DFT results

| Compound | Space group | System | Functional | Result |
|---|---|---|---|---|
| WSSe | - | two-dimensional (2D) nanosheet | PET-OMAD-S (machine-learned potential) | lowest optical phonon at the zone centre (negative if imaginary) 196.2 cm⁻¹ |
| wurtzite indium arsenide | - | - | PBE+D3 | lowest optical phonon at the zone centre (negative if imaginary) 37.26 cm⁻¹ |
| HfSiC$_2$ | P6$_3$mc | pressure: 10 GPa | DFT-PBEsol | lowest optical phonon at the zone centre (negative if imaginary) 33.61 cm⁻¹ |
| HfSSe | P3m1 | - | optB88-vdW | lowest optical phonon at the zone centre (negative if imaginary) 100.3 cm⁻¹ |
| TaK$_2$AsO$_6$ | Fm$\bar{3}$m | - | DFT-PBEsol | lowest optical phonon at the zone centre (negative if imaginary) 191.0 cm⁻¹; mean electronic relative permittivity 4.967; long-wavelength refractive index (mean over directions) 2.229; birefringence (extraordinary less ordinary index) 0.000 |
| zinc-blende cadmium sulfide | - | -1.5% isotropic strain within the (110) plane | DFT-PBEsol | lowest optical phonon at the zone centre (negative if imaginary) 238.2 cm⁻¹ |
| GaAl$_3$B$_2$N$_6$ | P1 | - | PET-MAD-S 1.6+D3(BJ) (machine-learned potential) | lowest optical phonon at the zone centre (negative if imaginary) 235.6 cm⁻¹ |
| Si | C2/m | +1.2% uniaxial strain along [100] | Tersoff (force field) | lowest optical phonon at the zone centre (negative if imaginary) 96.97 cm⁻¹ |